At the GGA-PBEsol level, a (112̄0)-oriented TaWN₂ surface (space group No. 187) (d_slab = 8.7 Å) shows an average distance from each atom to its closest neighbor of 2.110 Å, a geometric slab thickness excluding atomic radii of 7.125 Å and a smallest interatomic separation of 2.022 Å.
At the GGA-PBEsol level, a (001)-oriented TiO₂ surface (space group No. 62) (d_slab = 4.5 Å) shows an average distance from each atom to its closest neighbor of 1.852 Å, a geometric slab thickness excluding atomic radii of 3.224 Å and a smallest interatomic separation of 1.804 Å.
According to GGA-PBEsol, a (100)-oriented LiSbF₂Br₂ surface (space group No. 31) (d_slab = 3.9 Å) has an average distance from each atom to its closest neighbor of 2.146 Å, a geometric slab thickness excluding atomic radii of 3.216 Å and a smallest interatomic separation of 1.838 Å.
According to GGA-PBEsol, a (100)-oriented FeCo₂Ni surface (space group No. 119) (d_slab = 3.5 Å) has an average distance from each atom to its closest neighbor of 2.353 Å, a geometric slab thickness excluding atomic radii of 1.930 Å and a smallest interatomic separation of 2.342 Å.
At the GGA-PBE level, a (112̄0)-oriented MgSnCTe surface (space group No. 160) (d_slab = 5.8 Å) shows an average distance from each atom to its closest neighbor of 2.159 Å, a geometric slab thickness excluding atomic radii of 5.552 Å and a smallest interatomic separation of 1.360 Å.
At the r2SCAN meta-GGA level, a (112̄0)-oriented TaMoC₂ surface (space group No. 187) (d_slab = 5.9 Å) shows an average distance from each atom to its closest neighbor of 2.081 Å, a geometric slab thickness excluding atomic radii of 4.342 Å and a smallest interatomic separation of 1.994 Å.
At the GGA-PBEsol level, a (101)-oriented NiIn₂ surface (space group No. 140) (d_slab = 10.3 Å) shows an average distance from each atom to its closest neighbor of 2.601 Å, a geometric slab thickness excluding atomic radii of 8.962 Å and a smallest interatomic separation of 2.543 Å.
At the GGA-PBEsol level, the (10-10) surface of VTaC2 (space group R-3m) (5.3 Å film) shows an average distance from each atom to its closest neighbor of 1.964 Å, a geometric slab thickness excluding atomic radii of 4.238 Å and a smallest interatomic separation of 1.893 Å.
At the PBE+D3(BJ) level, a 2D slab of HfTe₂ (space group No. 164) (1L) shows an average distance from each atom to its closest neighbor of 2.882 Å, a thickness excluding van der Waals radii of 3.590 Å and a unit-cell edge length a of 3.905 Å.
According to r2SCAN meta-GGA, the (001) surface of AgCuSn (space group I4/mmm) (12.6 Å film) has an average distance from each atom to its closest neighbor of 2.703 Å, a geometric slab thickness excluding atomic radii of 9.980 Å and a smallest interatomic separation of 2.672 Å.
At the GGA-PBEsol level, a (112̄0)-oriented TaNbC₂ surface (space group No. 187) (d_slab = 9.1 Å) shows an average distance from each atom to its closest neighbor of 2.153 Å, a geometric slab thickness excluding atomic radii of 7.456 Å and a smallest interatomic separation of 2.023 Å.
According to GGA-PBEsol, a (112̄0)-oriented theta-TaN surface (d_slab = 10.2 Å) has an average distance from each atom to its closest neighbor of 2.156 Å, a geometric slab thickness excluding atomic radii of 8.606 Å and a smallest interatomic separation of 2.049 Å.
At the GGA-PBEsol level, a (100)-oriented Sc₂AlN₃ surface (space group No. 12) (d_slab = 13.8 Å) shows an average distance from each atom to its closest neighbor of 2.066 Å, a geometric slab thickness excluding atomic radii of 12.30 Å and a smallest interatomic separation of 1.919 Å.
At the GGA-PBEsol level, a (112̄0)-oriented TiW₂CN₂ surface (space group No. 187) (d_slab = 4.3 Å) shows an average distance from each atom to its closest neighbor of 2.034 Å, a geometric slab thickness excluding atomic radii of 2.687 Å and a smallest interatomic separation of 1.973 Å.
At the GGA-PBE level, a (112̄0)-oriented Pb₂SSe surface (space group No. 166) (d_slab = 4.3 Å) shows an average distance from each atom to its closest neighbor of 2.760 Å, a geometric slab thickness excluding atomic radii of 1.974 Å and a smallest interatomic separation of 2.727 Å.
At the GGA-PBEsol level, the (001) surface of TaAs2 (space group C2/m) (20.2 Å film) shows an average distance from each atom to its closest neighbor of 2.576 Å, a geometric slab thickness excluding atomic radii of 18.63 Å and a smallest interatomic separation of 2.442 Å.